DFT results

r²SCAN run on NaH (sodium hydride) (F4̄3m) finished: magnetization M = 0.0 Bohr magnetons per atom
r²SCAN run on Th₄AlP₃ (Pm3̄m) finished: atomic volume = 26 Å³/atom